amorphous SiO$_2$ surface bearing 4.1 OH groups per nm², (cyclopentadienyl)trimethoxohafnium adsorbed, 1.45 nm² cell, gas at 10 Pa
functional: transition-state theory on ωB97M-V//r²SCAN+rVV10
remark: not checked against measurements; one patch of a glass that a learned potential made; the slab has a lower form
log10 of the equilibrium site occupancy (fraction of sites) by the intact molecule at 250 °C, neglecting reactions: -5.1

bare TiN(100), bis(tert-butylimido)bis(dimethylamido)molybdenum adsorbed on a full inhibitor layer of acetic acid (bound by AcOH → C2H3O2* + ½ H2; 5.6 per nm²), 1.78 nm² cell, gas at 10 Pa
functional: transition-state theory on r²SCAN+rVV10
remark: not checked against measurements; its electronic state is in doubt; with estimated vibrations
log10 of the equilibrium site occupancy (fraction of sites) by the intact molecule at 250 °C, neglecting reactions: -10.8